a free-standing (101) film of 5 cation layers cut from rutile (P42/mnm) GeO2, bare / r2SCAN+rVV10 (remark: the same calculation in HSE06 missed its lab check; the k-mesh can miss a band edge) / IE from the bulk valence band edge (two-face mean) 7.79 eV
isolated Rh adatom at an Co-alloyed B-type step edge on Rh(111) (Co in alternate edge sites) / transition-state theory on RPBE with PBEsol's prefactor (remark: the same calculation in r2SCAN+rVV10 missed its lab check on barriers; the added element's arrangement is assumed) / hop frequency per pathway on the terrace at 25 °C 2.6e+09 s⁻¹ / hop frequency per pathway on the terrace at 100 °C 9.9e+09 s⁻¹ / hop frequency per pathway on the terrace at 250 °C 4.7e+10 s⁻¹
SiBr3N(CH3)2* → N(CH3)2* + SiBr3* on TiSi2(021) (C49, Si-term., a < c < b) / r2SCAN+rVV10//rev-vdW-DF2 (remark: not checked against measurements) / energy of reaction with all species adsorbed separately -0.95 eV
surface reaction Ni(cyclo[CCHCHCHCH])(ads) → Ni(ads) + cyclo[CCHCHCHCH](ads) on NiSi2(111) (Si termination) / optB88-vdW//rev-vdW-DF2 (remark: the same calculation in rev-vdW-DF2 missed its lab check; no saddle was found on the path) / proposed-path barrier height above the adsorbed initial state 0.66 eV
cubic indium sesquioxide, nitrogen dopant on an oxygen site paired with a nitrogen dopant on an oxygen site, charge +1, spin 1/2, about C2 symmetry, nucleus: In with 5 O at 2.11 to 2.24 Å and 1 N at 2.30 Å, 2.3 Å from the atom with the most spin, mean of 2 alike / PBEsol on HSE06 geometries (remark: rough, as it's sensitive to the k-mesh; the isotropic part lacks core polarization) / ¹¹⁵In isotropic hyperfine constant -25.4 MHz / ¹¹⁵In dipolar hyperfine coupling T (A∥ = A_iso + 2T) 4.89 MHz
α-gallium(III) nitride, hafnium dopant on a gallium site, in its lowest form at each charge / DD-r2SCAN (remark: not checked against measurements) / lowest of the three principal elastic dipole components, charge +1, Fermi level pinned to the VBM (positive = lattice dilation) 5.2 eV / intermediate principal value of the elastic dipole tensor (positive = expansive) for charge state +1, Fermi level at the VBM 11.7 eV / largest principal elastic dipole component, q = +1, Fermi level referenced to and set at the VBM (positive sign for lattice dilation) 11.7 eV
amorphous In-Ga-Zn-O (In:Ga:Zn = 2:1:1), O atom (bonded to 1 In and 4 Zn; to 1 In and 3 Zn without the defect; 3.06 Å from the defect) at an O vacancy holding one H (charge -1; as H on metal; the missing O was bonded to 3 In and 1 Zn; nearest metals In at 2.0 Å, In at 2.1 Å, Zn at 2.3 Å, In at 2.5 Å and Zn at 3.3 Å) / LAK on r2SCAN geometries (remark: such values missed their lab check; a learned potential made the glass; it may ionize in a larger cell; metals trap two of the electrons, and in HSE06 such forms are almost never as stable as charge +1; includes a lasting rearrangement of the glass) / NQCC C_Q for ¹⁷O 1.75 MHz
methyl-terminated OSG (SiCOH) with Me/Si ≈ 0.33 (Si30C10O55H30 cell), reaction Si-CH3 + NH3 → Si-NH2 + CH4 of one molecule with one Si-CH3 bond, at one 1.83 Å bond picked as typical, with the attacked Si bonded to 3 O and 1 C, and the leaving C to 3 H and 1 Si at angles of 109°, 111° and 112° to the bond / r2SCAN on r2SCAN+rVV10 geometries (remark: the same calculation in r2SCAN+rVV10 missed its lab check on reaction energies; the glass is a bond-switching model) / ΔE_rxn (vs. free molecule + empty glass, by-product removed to the gas phase, negative = favourable) -0.71 eV
amorphous Ga-Zn oxide (Ga:Zn = 1:5), O vacancy holding one H (charge 0; as H on metal; the missing O was bonded to 1 Ga and 3 Zn; nearest metals Ga at 1.7 Å, Zn at 2.2 Å, Zn at 2.3 Å, Zn at 2.7 Å and Zn at 3.3 Å) / r2SCAN meta-GGA (remark: not checked against measurements; a learned potential made the glass; it may ionize in a larger cell; this form is never the stable one in HSE06) / RMS field spread σ_B of the whole In, Ga and H EPR hyperfine pattern about its center of gravity 67.0 mT / square root of the second central moment of the full EPR spectrum due to In, Ga and H hyperfine interactions without the nucleus contributing most 2.2 mT / spin participation ratio (as a fraction of a cell of about 150 atoms) 0.046
monolayer MoS2 with an adsorbed Cu_4 cluster, unreacted with the surface / rev-vdW-DF2 (remark: the same calculation in r2SCAN+rVV10 missed its lab check) / energy of the heaped or upright form less the flat-lying form 0.06 eV
adsorbate-free W(110), reaction BH3 → BH2* + H* (dissociative adsorption), 1.13 nm² cell / r2SCAN+rVV10 / TS bond length of the B–H bond that is cleaved 1.69 Å / lower bound on the magnitude of the imaginary frequency at the transition state 518 cm⁻¹
vacuum-separated ZrO2 (001) slab containing 6 cation layers and constructed from the monoclinic structure (space group P21/c), with 3 H2O taken up on each face per 27 Å² cell / r2SCAN+rVV10 (remark: not checked against measurements; some molecules are loosely bound and turn easily; sensitive to the arrangement of H) / average bond length of 3-fold coordinated O at the surface with the lower vacuum level 2.09 Å / ⟨q_Bader⟩ of O bound to 3 cations at the lower-E_vac surface -1.30 e / average bond distance d_avg on the lower-vacuum-level face for OH coordinated by 1 cation 2.16 Å / mean q_Bader of OH bound to 1 cation (face with lower E_vac) -0.70 e / average bond length of OH bonded to 2 cations on the surface with the lower vacuum level 2.16 Å / average Bader charge q(OH) at sites with 2 nearest-neighbour cations on the face of lower vacuum level -0.68 e